DFT results

With MACE-MPA-0 (machine-learned potential), we obtain for Ba2LaAg5Te6 in C2/m a B0 of 32 GPa.
With PET-OMAD-S (machine-learned potential), we obtain for cubic NaAsF6 in No. 225 (constrained to the NaSbF6 lattice) a B0 of 10 GPa.
Calculations on tetragonal MoGa2O6 in No. 136 with GGA-PBE yield a B0 of 187 GPa.
With MACE-MPA-0 (machine-learned potential), we obtain for orthorhombic FeMg3F8 in No. 65 a B0 of 87 GPa.
Calculations on monoclinic Sc3SbSe3Te3 in No. 8 with SevenNet-l3i5 (machine-learned potential) yield a B0 of 11 GPa.
With PET-OMAD-S (machine-learned potential), we obtain for beta-MgPd3 a B0 of 148 GPa.
With PET-MAD-S 1.6 (machine-learned potential), we obtain for tetragonal WCsN2F in No. 123 a B0 of 143 GPa.
Calculations on AlB5As6 in P-6m2 with PBE+D3(BJ) yield a B0 of 57 GPa.